{"formula": "ScYAlN3", "sg": "P3m1, no. 156", "xc": "optB88-vdW", "hole mass (harmonic mean over directions) [m_e]": 0.432, "shear modulus (Hill average) [GPa]": 117.8, "Young's modulus (Hill average) [GPa]": 293.1, "elastic constant C11 [GPa]": 354.8, "elastic constant C12 [GPa]": 121.4}
{"formula": "ZrSiC2", "sg": "P3m1", "case": "P3m1 order with 38% unlike pairs", "xc": "PBEsol", "calculated band gap [eV]": 0.88}